DFT results

When Hf₈C₃N₂ (space group C2/m) is calculated with DFT (r2SCAN), the ρ_calc is 12.88 g cm⁻³, the energy above the convex hull of competing phases is 18 meV per atom, the cohesion energy is 7.61 eV atom⁻¹ and the electronic density of states at the Fermi level N(E_F) is 0.37 per eV per atom.

We ran DFT (r2SCAN) on BeCaSe₂ (space group Fdd2) and found that its ρ_calc is 3.87 g cm⁻³, its energy above the convex hull of competing phases is 162 meV per atom and its cohesion energy is 4.20 eV atom⁻¹.